Bi3AsS6 (space group Cmc2_1) by r2SCAN+SOC (remark: The undoped crystal's own electrons and holes change the coefficient by 10 μV/K or more up to 10¹⁸ per cm³ at 900 K, and the second set's often at heavier doping and lower temperature too. Those values hang on the gap, and on giving electrons and holes the same relaxation time. r2SCAN usually makes a gap too narrow. HSE06 gives these bands a gap of 1.38 eV) -> ni at 600 K 1.2e+16 per cm³, ni at 900 K 7.7e+17 per cm³
Zr3Ni4Ge4 (space group Immm) by HSE06+SOC -> ni at 300 K 6.4e+20 per cm³, ni at 600 K 8e+20 per cm³, ni at 900 K 1e+21 per cm³
MgCdSi2P4 (space group I-4) by r2SCAN+SOC -> ni at 900 K 2e+15 per cm³
BaSe3 (space group P-42_1m) by r2SCAN+SOC (remark: The undoped crystal's own electrons and holes change the coefficient by 10 μV/K or more up to 10¹⁸ per cm³ at 900 K, and the second set's often at heavier doping and lower temperature too. Those values hang on the gap, and on giving electrons and holes the same relaxation time. r2SCAN usually makes a gap too narrow. HSE06 gives these bands a gap of 1.85 eV) -> ni at 900 K 9.1e+16 per cm³
Mo3RbSe3 (space group P6_3/m) by r2SCAN+SOC (remark: The undoped crystal's own electrons and holes change the coefficient by 10 μV/K or more up to 10²⁰ per cm³ at 300 K, up to 10²⁰ at 600 K and up to 10²⁰ at 900 K, and the second set's often at heavier doping and lower temperature too. Those values, of which some even have their sign reversed, hang on the gap, and on giving electrons and holes the same relaxation time. r2SCAN can close a real gap. HSE06 gives these bands no gap) -> ni at 300 K 3.8e+19 per cm³, ni at 600 K 6.4e+19 per cm³, ni at 900 K 1.1e+20 per cm³
RhBiTeO6 (space group P-31c) by r2SCAN+SOC (remark: The undoped crystal's own electrons and holes change the coefficient by 10 μV/K or more up to 10¹⁸ per cm³ at 900 K, and the second set's often at heavier doping and lower temperature too. Those values hang on the gap, and on giving electrons and holes the same relaxation time. r2SCAN usually makes a gap too narrow. HSE06 gives these bands a gap of 2.36 eV) -> ni at 600 K 2.8e+15 per cm³, ni at 900 K 2.9e+17 per cm³
Zn7Mo (space group Fm-3m) by r2SCAN+SOC (remark: The undoped crystal's own electrons and holes change the coefficient by 10 μV/K or more up to 10²¹ per cm³ at 300 K, up to 10²¹ at 600 K and up to 10²¹ at 900 K, and the second set's often at heavier doping and lower temperature too. Those values hang on the overlap, and on giving electrons and holes the same relaxation time. HSE06 gives these bands no gap) -> ni at 300 K 3.9e+21 per cm³, ni at 600 K 3.8e+21 per cm³, ni at 900 K 3.9e+21 per cm³
ZnSr2N2 (space group I4/mmm) by HSE06+SOC -> ni at 900 K 4.8e+15 per cm³
Janus SnSeS (space group P3m1) by HSE06+SOC -> ni at 900 K 2.3e+16 per cm³
AgSn2As3 (space group Cc) by HSE06+SOC -> ni at 300 K 1.2e+18 per cm³, ni at 600 K 5.4e+18 per cm³, ni at 900 K 1.5e+19 per cm³
ordered W0.5Mo0.5S2 (space group Cmm2) by HSE06+SOC -> ni at 900 K 1.2e+16 per cm³
As2Se2S (space group R3m) by HSE06+SOC -> ni at 600 K 6.5e+15 per cm³, ni at 900 K 3.5e+17 per cm³
ZrCaN2 (space group R-3m) by HSE06+SOC -> ni at 900 K 1.4e+16 per cm³
Sc2ZnS4 (space group Fd-3m) by HSE06+SOC -> ni at 900 K 3.9e+15 per cm³
SnCdCu2Se2S2 (space group C2) by HSE06+SOC -> ni at 600 K 5.4e+15 per cm³, ni at 900 K 1.8e+17 per cm³
MgAg2GeTe4 (space group I-42m) by HSE06+SOC -> ni at 300 K 2.1e+13 per cm³, ni at 600 K 4e+16 per cm³, ni at 900 K 8.5e+17 per cm³